Computed values

compound & symmetry & case & theory & result \\
\hline
Cr3Ta2NbC6 & P3m1 & Cl_C (site 5 of 6), site fraction 1/24 & PBEsol & density of states N(E) averaged over approximately E_F ± 0.4 eV 0.567 states/eV per atom; spin polarization near E_F 23.45 %; total spin magnetic moment of the cell 13.57 μ_B; maximum site-projected spin moment 1.435 μ_B \\
Ta4Mo2RuCo & R-3m & V_Ta[0] (next to 1 Co, 4 Mo and 3 Ru), 32-atom simulation cell & r2SCAN & density of states N(E) averaged over approximately E_F ± 0.4 eV 0.607 states/eV per atom; spin polarization near E_F 4.45 %; total spin magnetic moment of the cell 3.45 μ_B; maximum site-projected spin moment 1.471 μ_B \\
YCuIn & P31m & - & PBEsol & density of states N(E) averaged over approximately E_F ± 0.4 eV 0.477 states/eV per atom \\
BaNb4O6 & P4/mmm & - & r2SCAN+SOC & density of states N(E) averaged over approximately E_F ± 0.4 eV 0.232 states/eV per atom \\